Calculated properties

r2SCAN+rVV10 gives a free-standing (011) slab of polar orthorhombic (Pca21) Hf₀.₅Zr₀.₅O₂ with 6 cation layers (polar axis: c, ordering: alternate Hf/Zr planes, positive face: F⁻ added, negative face: O → F, count on each face: 1 per 37 Å² cell) (remark: not checked against measurements) an interlayer spacing between cation layers 1 and 2 (numbered from the positively polarized surface) of 1.390 Å, an interlayer spacing between cation layers 2 and 3 (numbered from the positively polarized surface) of 1.988 Å, an interlayer spacing between cation layers 3 and 4 (numbered from the positively polarized surface) of 1.721 Å, an interlayer spacing between cation layers 4 and 5 (numbered from the positively polarized surface) of 1.887 Å and an interlayer spacing between cation layers 5 and 6 (numbered from the positively polarized surface) of 1.604 Å.
r2SCAN+rVV10 predicts that a free-standing (011) slab of polar orthorhombic (Pca21) ZrO₂ with 12 cation layers (P ∥ c, OH⁻(ads) on the P+ face and H⁺(ads) on the P− face, 1 of each per 38 Å² cell) (remark: not checked against measurements) has an interlayer spacing between cation layers 1 and 2 (numbered from the positively polarized surface) of 1.391 Å, an interlayer spacing between cation layers 2 and 3 (numbered from the positively polarized surface) of 1.989 Å, an interlayer spacing between cation layers 3 and 4 (numbered from the positively polarized surface) of 1.740 Å, an interlayer spacing between cation layers 4 and 5 (numbered from the positively polarized surface) of 1.827 Å, an interlayer spacing between cation layers 5 and 6 (numbered from the positively polarized surface) of 1.777 Å and an interlayer spacing between cation layers 6 and 7 (numbered from the positively polarized surface) of 1.802 Å.